First-principles data

Cu2Sb-type manganese aluminum germanide, In replacing Ge (In_Ge), 1 in 8 | DFT-r2SCAN | lattice constant a 3.881 Å | lattice constant c 6.031 Å | mean distance from the doped site to its 9 nearest neighbours 2.721 Å | change in volume per atom 2.049 %
magnesium tin phosphide (MgSnP) in #166 | DFT-r2SCAN | lattice constant a 4.465 Å | lattice constant c 27.49 Å | density 3.652 g/cm³ | mean distance to the nearest neighbour 2.545 Å | shortest distance between two atoms 2.512 Å